Calculated properties

SevenNet-l3i5 (machine-learned potential) gives tetragonal CuCoNi in No. 107 a lowest q = 0 optical phonon frequency ν_opt (minus sign if imaginary) of 156.5 cm-1.